When mobile holes (h⁺) in zeolite Li-ABW (LiAlSiO<sub>4</sub>·H<sub>2</sub>O) is calculated with r²SCAN+SOC (remark: The holes are so heavy that they may hop rather than move in bands, which the calculation assumes), the Seebeck coefficient at 900 K (doping 1e+18 per cm³) is 853 μV/K, the Seebeck coefficient at 900 K (doping 1e+19 per cm³) is 654 μV/K, the Seebeck coefficient at 900 K (doping 1e+20 per cm³) is 456 μV/K and the Seebeck coefficient at 900 K (doping 1e+21 per cm³) is 258 μV/K.

When mobile holes (h⁺) in Ba<sub>2</sub>UO<sub>2</sub>(PO<sub>4</sub>)<sub>2</sub> in P-1, no. 2 is calculated with r²SCAN+SOC (remark: The holes are so heavy that they may hop rather than move in bands, which the calculation assumes), the Seebeck coefficient at 900 K (doping 1e+18 per cm³) is 785 μV/K, the Seebeck coefficient at 900 K (doping 1e+19 per cm³) is 587 μV/K, the Seebeck coefficient at 900 K (doping 1e+20 per cm³) is 388 μV/K and the Seebeck coefficient at 900 K (doping 1e+21 per cm³) is 191 μV/K.

When mobile holes (h⁺) in ordered Cd<sub>0.25</sub>Zn<sub>0.75</sub>S in P-43m, no. 215 is calculated with HSE06+SOC, the Seebeck coefficient at 900 K (doping 1e+18 per cm³) is 748 μV/K, the Seebeck coefficient at 900 K (doping 1e+19 per cm³) is 549 μV/K, the Seebeck coefficient at 900 K (doping 1e+20 per cm³) is 353 μV/K and the Seebeck coefficient at 900 K (doping 1e+21 per cm³) is 169 μV/K.

We ran HSE06+SOC on electrons in YAg3Te3 in R-3 and found that its Seebeck coefficient at 900 K (doping 1e+18 per cm³) is -721 μV/K, its Seebeck coefficient at 900 K (doping 1e+19 per cm³) is -524 μV/K, its Seebeck coefficient at 900 K (doping 1e+20 per cm³) is -329 μV/K and its Seebeck coefficient at 900 K (doping 1e+21 per cm³) is -147 μV/K.

We ran r²SCAN+SOC on conduction electrons in gallium aluminum oxide GaAlO<sub>3</sub> in R32, no. 155 and found that its Seebeck coefficient at 900 K (doping 1e+18 per cm³) is -499 μV/K, its Seebeck coefficient at 900 K (doping 1e+19 per cm³) is -303 μV/K and its Seebeck coefficient at 900 K (doping 1e+20 per cm³) is -129 μV/K.

When conduction electrons in silver vanadium fluoride AgVF<sub>6</sub> in C2/m, no. 12 is calculated with r²SCAN+SOC (remark: The undoped crystal's own electrons and holes change the coefficient by 10 μV/K or more up to 10¹⁸ per cm³ at 600 K and up to 10²⁰ at 900 K, and the second set's often at heavier doping and lower temperature too. Those values, of which some even have their sign reversed, hang on the gap, and on giving electrons and holes the same relaxation time. r2SCAN usually makes a gap too narrow. HSE06 gives these bands a gap of 2.10 eV; The electrons are so heavy that they may hop rather than move in bands, which the calculation assumes), the Seebeck coefficient at 900 K (doping 1e+18 per cm³) is 505 μV/K, the Seebeck coefficient at 900 K (doping 1e+19 per cm³) is 180 μV/K, the Seebeck coefficient at 900 K (doping 1e+20 per cm³) is -469 μV/K and the Seebeck coefficient at 900 K (doping 1e+21 per cm³) is -302 μV/K.

We ran HSE06+SOC on conduction electrons in BaAg<sub>2</sub>SiSe<sub>4</sub> in I-42m, no. 121 and found that its Seebeck coefficient at 900 K (doping 1e+18 per cm³) is -428 μV/K, its Seebeck coefficient at 900 K (doping 1e+19 per cm³) is -237 μV/K and its Seebeck coefficient at 900 K (doping 1e+20 per cm³) is -88 μV/K.

We ran HSE06+SOC on mobile holes (h⁺) in ordered Cd<sub>0.75</sub>Zn<sub>0.25</sub>O in Cmmm, no. 65 and found that its Seebeck coefficient at 900 K (doping 1e+18 per cm³) is 536 μV/K, its Seebeck coefficient at 900 K (doping 1e+19 per cm³) is 597 μV/K, its Seebeck coefficient at 900 K (doping 1e+20 per cm³) is 404 μV/K and its Seebeck coefficient at 900 K (doping 1e+21 per cm³) is 216 μV/K.